Calculated properties

1. Au3Cu5In8 [P-3m1]: SevenNet-0 (machine-learned potential) shear modulus (Hill average) 14.62 GPa, Young's modulus (Hill average) 40.94 GPa, elastic constant C11 78.81 GPa, elastic constant C12 61.60 GPa, elastic constant C13 56.39 GPa, elastic constant C33 115.4 GPa
2. Li2TaNbO6 [Pmm2, #25]: MACE-MPA-0+D3(BJ) (machine-learned potential) shear modulus (Hill average) 57.65 GPa, Young's modulus (Hill average) 148.8 GPa, Poisson's ratio (Hill average) 0.290, longitudinal speed of sound in a polycrystal 6.238 km/s, transverse speed of sound in a polycrystal 3.390 km/s, elastic Debye temperature 482.6 K
3. CdHg2Te3 [P3m1]: GGA-PBE (remark: doubtful: the k-mesh, or the interpolation on it, may be too coarse) shear modulus (Hill average) 10.59 GPa, Young's modulus (Hill average) 28.83 GPa, elastic constant C11 52.06 GPa, elastic constant C12 28.73 GPa, elastic constant C44 9.31 GPa, Poisson's ratio (Hill average) 0.361
4. Mg6SeTe5 [Cm]: PET-MAD-S 1.6 (machine-learned potential) shear modulus (Hill average) 13.92 GPa, Young's modulus (Hill average) 37.12 GPa, Poisson's ratio (Hill average) 0.334, longitudinal speed of sound in a polycrystal 3.889 km/s, transverse speed of sound in a polycrystal 1.942 km/s, elastic Debye temperature 203.6 K
5. FeCo2Mn [Pmmm, #47]: PET-OMat-S (machine-learned potential) shear modulus (Hill average) 110.5 GPa, Young's modulus (Hill average) 248.3 GPa, Poisson's ratio (Hill average) 0.124, longitudinal speed of sound in a polycrystal 5.349 km/s, transverse speed of sound in a polycrystal 3.505 km/s, elastic Debye temperature 521.2 K
6. zinc-blende SiGe: Tersoff (force field) shear modulus (Hill average) 56.96 GPa, Young's modulus (Hill average) 140.1 GPa, energy relative to the P-6m2 structure -0.77 meV/atom, Poisson's ratio (Hill average) 0.230, Vickers hardness (empirical estimate) 8.601 GPa, longitudinal speed of sound in a polycrystal 6.424 km/s
7. B2 FeAl: MACE-MPA-0 (machine-learned potential) shear modulus (Hill average) 90.31 GPa, Young's modulus (Hill average) 223.0 GPa, elastic constant C11 201.1 GPa, elastic constant C12 109.3 GPa, elastic constant C44 141.7 GPa, Poisson's ratio (Hill average) 0.234; vs measured: Young's modulus = 261 GPa (B2)
8. CuAl3 [Pm-3m]: PET-OMat-S (machine-learned potential) shear modulus (Hill average) 26.87 GPa, Young's modulus (Hill average) 74.30 GPa, energy relative to the C2/m structure 26.82 meV/atom, Poisson's ratio (Hill average) 0.383, longitudinal speed of sound in a polycrystal 5.956 km/s, transverse speed of sound in a polycrystal 2.595 km/s
9. Lu6ZnGeC2 [P4/mmm]: PET-MAD-S 1.6 (machine-learned potential) shear modulus (Hill average) 70.44 GPa, Young's modulus (Hill average) 172.3 GPa, elastic constant C11 214.1 GPa, elastic constant C12 49.29 GPa, elastic constant C13 47.64 GPa, elastic constant C33 216.8 GPa
10. wurtzite CdTe [P63mc]: r2SCAN+D3(BJ) shear modulus (Hill average) 13.39 GPa, Young's modulus (Hill average) 36.33 GPa, elastic constant C11 60.88 GPa, elastic constant C12 35.49 GPa, elastic constant C13 28.72 GPa; vs measured: CdTe (F-43m): shear modulus = 13.9 GPa (polycrystal); CdTe (zincblende, F-43m): Young's modulus = 37 GPa
11. cubic perovskite SrZrO3, pressure: 4.5 GPa: MACE-MPA-0 (machine-learned potential) shear modulus (Hill average) 93.09 GPa, Young's modulus (Hill average) 237.2 GPa, elastic constant C11 353.4 GPa, elastic constant C12 86.05 GPa, elastic constant C44 72.81 GPa, Poisson's ratio (Hill average) 0.274; vs measured: SrZrO3 (Pnma) at ambient pressure: Poisson's ratio = 0.25; SrZrO3 (perovskite, Pnma) at ambient pressure: Young's modulus = 170 GPa
12. SbTaF8 [P2/m]: SevenNet-0+D3(BJ) (machine-learned potential) shear modulus (Hill average) 15.64 GPa, Young's modulus (Hill average) 38.87 GPa, Poisson's ratio (Hill average) 0.242